Computed values

Compound & Case & Theory & Remark & Result \\
\hline
reaction MoCp(CO)2* → Mo(CO)2* + (Cp)* on Mo(110) precovered with 11.4 O per nm² & lateral cell area: 1.75 nm² & optB88-vdW//rev-vdW-DF2 & the same calculation in rev-vdW-DF2 missed its lab check on clean surfaces' barriers; the layer rearranges into a higher form than its reference, and a lower one may exist; the layer has a lower arrangement that the search missed; the barrier may be far too high, as the path may not begin at the reactant's lowest pose; the surface itself rearranges; the saddle is mainly another motion than the bond's breaking & reverse activation barrier from the separately adsorbed products 1.23 eV \\
reaction HCOOH* → HCO* + OH* on Rh(211) precovered with 1.7 (MeCp) per nm² & lateral cell area: 1.78 nm² & rev-vdW-DF2 & this method missed its lab check on clean surfaces' barriers; the layer rearranges into a lower form than its reference; the layer has a lower arrangement that the search missed & reverse activation barrier from the separately adsorbed products 1.12 eV \\
dissociation of adsorbed CH₃OH into adsorbed CH₃O and H on Ru(10-15) with 1.8 preadsorbed ethylbenzene molecules per nm² & 1.69 nm² cell, PhEt: ethylbenzene & RPBE//rev-vdW-DF2 & - & reverse activation barrier from the separately adsorbed products 1.10 eV \\
reaction HCl* → Cl* + H* on Al/Rh-terminated RhAl(110) precovered with 8.9 O per nm² & lateral cell area: 1.01 nm² & r2SCAN+rVV10//rev-vdW-DF2 & the same calculation in rev-vdW-DF2 missed its lab check on clean surfaces' barriers; the surface itself rearranges; the saddle has no imaginary mode on a rigid slab; may include a further rebuilding of the surface; the top lies below the separated reactants or products & reverse activation barrier from the separately adsorbed products 1.51 eV \\
reaction Ir(PF3)* → Ir* + PF3* on Si-terminated IrSi(011) (axes b < a < c) precovered with 10.2 P per nm² & lateral cell area: 1.57 nm² & optB88-vdW//rev-vdW-DF2 & the same calculation in rev-vdW-DF2 missed its lab check on clean surfaces' barriers; the surface itself rearranges; the layer rearranges into a higher form than its reference, and a lower one may exist; an adsorbed state may be short-lived & reverse activation barrier from the separately adsorbed products 0.42 eV \\
SiH₃Cl* → SiH₃* + Cl* over Si-terminated CoSi₂(111) in the presence of 1.8 PF₃ per nm² & lateral cell area: 1.12 nm² & RPBE//rev-vdW-DF2 & - & reverse activation barrier from the separately adsorbed products 1.33 eV; energy of the transition state relative to the gas-phase reactant 1.10 eV; energy of the transition state less that on the clean surface, both relative to the gas -0.04 eV \\
Si₂H₆* → SiH₃SiH₂* + H* step on the (211) facet of Ir precovered with 1.6 hfac per nm² & 1.82 nm² cell, hfac: hexafluoroacetylacetonate & rev-vdW-DF2 & this method missed its lab check on clean surfaces' barriers; a bond is so stretched that an adsorbate may be little more than its pieces & reverse activation barrier from the separately adsorbed products 2.81 eV \\
SiH₂I₂* → SiHI₂* + H* on NiSi(111) (Ni/Si-terminated) with 1.9 nm⁻² of preadsorbed acetylacetonate & 1.54 nm² cell, acac: acetylacetonate & RPBE//rev-vdW-DF2 & a lower path may have been missed; the saddle is mainly another motion than the bond's breaking & reverse activation barrier from the separately adsorbed products 1.20 eV; energy of the transition state relative to the gas-phase reactant 0.74 eV \\